Computed values

Within DFT-LDA, a freestanding sheet of Fe3NiI4Br4 (remark: doubtful: it includes the strain energy of another functional's geometry) is found to have an energy of mixing from NiIBr and FeIBr as such sheets of 4.013 meV/atom.
The neutral Vac_Al defect (site 1 of 3) in WAl5 (#182) (supercell of 36 atoms, under aluminum-rich conditions) was studied in DFT-LDA (remark: doubtful: it includes the strain energy of another functional's geometry), where its formation energy equals 1.95 eV.
Within DFT (PBEsol), a zinc-blende GaSb(110) slab (film thickness 8.6 Å) is found to have a mean distance to the nearest neighbour of 2.637 Å, a distance between the film's outermost nuclei of 7.073 Å and a shortest distance between two atoms of 2.626 Å.
Measurements on AlN (P63mc) find an electron affinity of 1.9 eV. an AlN(110) slab (#225) (film thickness 4.3 Å) was studied in HSE06 hybrid DFT, where its electron affinity equals 4.28 eV.